1. clean α-Al2O3(0001), surface Al atom (bonded to 3 O, and to Cl of the adsorbate; 0.5 Å above the adsorbate-free surface's top heavy atom) beside the adsorbed product of the step SiMe3Cl → SiMe3* + Cl*, adsorbed at an areal density of 0.73/nm²: r2SCAN ΔSCF on r2SCAN+rVV10 geometries (remark: its lab check passed, but had no case like this; its calibration, in a metal, may not carry over; the product may have lower forms) Al 2p3/2 binding energy (referenced to the vacuum level of the adsorbate-free surface, calibrated to one measured line) 77.90 eV
2. gaseous tris(dimethylamido)aluminium dimer ([Al(NMe2)3]2), Al atom (bonded to 4 N; one of 2 alike), molecule in isolation: HSE06 ΔSCF on r2SCAN+rVV10 geometries (remark: its lab check passed, but lacked some of these elements; its calibration, in a metal, may not carry over) Al 2p3/2 CEBE (vs. vacuum, calibrated to one measured line) 78.32 eV
3. bare Cu(111) surface, Al atom (in Al2Cl5; bonded to 3 Cl, and to 3 Cu of the surface; one of 2 alike) of reacted Al2Cl6 (split into Al2Cl5 (on Cu) and Cl (on Cu)), adsorbed at an areal density of 1.14/nm²: RPBE ΔSCF on r2SCAN+rVV10 geometries (remark: its lab check passed, but had no case like this; its calibration, in a metal, may not carry over; other products may be lower) Al 2p3/2 BE (vs. E_F, one-point calibration to experiment) 74.05 eV
4. AlN(10-10) (clean surface), surface Al atom (bonded to 3 N, and to Cl of the adsorbate; level with the adsorbate-free surface's top heavy atom; Al-N 1.84 to 1.91 Å, Al-adsorbate Cl 2.29 Å; one of 2 alike) beside intact adsorbed HfCl4, adsorbed at an areal density of 1.08/nm²: HSE06 ΔSCF on r2SCAN+rVV10 geometries (remark: its lab check passed, but had no case like this; its calibration, in a metal, may not carry over) Al 2p3/2 binding energy (referenced to the vacuum level of the adsorbate-free surface, calibrated to one measured line) 78.70 eV
5. bare NiAl(110), surface Al atom (bonded to 6 Ni and 2 Al, and to Cl of the adsorbate; 0.2 Å above the adsorbate-free surface's top heavy atom; one of 2 alike) beside intact adsorbed AlCl3, coverage 1.08 per nm²: PBEsol ΔSCF on r2SCAN+rVV10 geometries (remark: its lab check passed, but had no case like this; its calibration, in a metal, may not carry over) Al 2p3/2 BE (vs. E_F, one-point calibration to experiment) 72.91 eV
6. bare Al(111) surface, surface Al atom (bonded to 10 Al, and to Mo of the adsorbate; 2.2 Å below the adsorbate-free surface's top heavy atom) beside the adsorbed product of the step MoO2Cl* → MoO2* + Cl* (earlier: MoO2Cl2 dissociates at its bond to Cl), adsorbed at an areal density of 0.91/nm²: RPBE ΔSCF on r2SCAN+rVV10 geometries (remark: its lab check passed, but had no case like this; the product may have lower forms) Al 2p3/2 BE (vs. E_F, one-point calibration to experiment) 72.55 eV, ΔE_B(Al 2p3/2) relative to the substrate line -0.09 eV
7. Ru(0001) slab with H adatoms in threefold fcc sites at full monolayer coverage, Al atom (bonded to 3 Cl, and to Ru of the surface) of intact adsorbed AlCl3, adsorbed at an areal density of 0.99/nm²: r2SCAN ΔSCF on r2SCAN+rVV10 geometries (remark: its lab check passed, but had no case like this; its calibration, in a metal, may not carry over) Al 2p3/2 BE (vs. E_F, one-point calibration to experiment) 73.67 eV
8. α-cristobalite SiO2(101) with 4.9 single silanols per nm², Al atom (in C4H10Al; bonded to 2 C, and to 2 O of the surface) of the adsorbed product of the step O-H* + AlEt3 → O-AlEt2* + C2H6, coverage 0.61 per nm²: r2SCAN ΔSCF on r2SCAN+rVV10 geometries (remark: its lab check passed, but had no case like this; its calibration, in a metal, may not carry over; the product may have lower forms) Al 2p3/2 binding energy (referenced to the vacuum level of the adsorbate-free surface, calibrated to one measured line) 78.65 eV
9. RuAl(110) (clean surface), surface Al atom (bonded to 6 Ru and 2 Al, and to F of the adsorbate; level with the adsorbate-free surface's top heavy atom; one of 2 alike) beside reacted MoF6 (split into F5Mo (on Al and Ru) and F (on Al and Ru)), adsorbed at an areal density of 1.00/nm²: RPBE ΔSCF on r2SCAN+rVV10 geometries (remark: its lab check passed, but had no case like this; its calibration, in a metal, may not carry over; other products may be lower) Al 2p3/2 BE (vs. E_F, one-point calibration to experiment) 72.45 eV
10. bare amorphous InGaZnO4, Al atom (bonded to 2 C and Cl, and to O of the surface) of intact adsorbed AlMe2Cl, coverage 0.86 per nm²: PBEsol ΔSCF on r2SCAN+rVV10 geometries (remark: its lab check passed, but had no case like this; one small patch, and a learned potential made the glass; its calibration, in a metal, may not carry over; at best metastable, as a reacted form is lower) Al 2p3/2 binding energy (referenced to the vacuum level of the adsorbate-free surface, calibrated to one measured line) 78.98 eV
11. β-Si3N4(0001) slab terminated by 6.0 NH2 and 6.0 NH per square nanometer of surface, Al atom (bonded to 3 Cl, and to N of the surface) of intact adsorbed AlCl3, adsorbed at an areal density of 0.67/nm²: r2SCAN ΔSCF on r2SCAN+rVV10 geometries (remark: its lab check passed, but had no case like this; its calibration, in a metal, may not carry over) Al 2p3/2 binding energy (referenced to the vacuum level of the adsorbate-free surface, calibrated to one measured line) 78.93 eV
12. hydroxylated m-HfO2(-111) slab with 2.3 singly coordinated and 2.3 bridge-bonded OH groups per nm² of surface, Al atom (bonded to 3 C, and to O of the surface) of intact adsorbed AlEt3, adsorbed at an areal density of 0.76/nm²: PBEsol ΔSCF on r2SCAN+rVV10 geometries (remark: its lab check passed, but had no case like this; its calibration, in a metal, may not carry over; a bond of the surface opens) Al 2p3/2 binding energy (referenced to the vacuum level of the adsorbate-free surface, calibrated to one measured line) 77.24 eV
13. dimerized Si(100) (2×1) with a monolayer of H, one on each dimer atom, Al atom (in AlCl2; bonded to 2 Cl, and to Si of the surface) of the adsorbed product of the step Si-H* + AlCl3 → Si-AlCl2* + HCl, adsorbed at an areal density of 0.85/nm²: HSE06 ΔSCF on r2SCAN+rVV10 geometries (remark: its lab check passed, but had no case like this; its calibration, in a metal, may not carry over; the product may have lower forms) Al 2p3/2 binding energy (referenced to the vacuum level of the adsorbate-free surface, calibrated to one measured line) 79.42 eV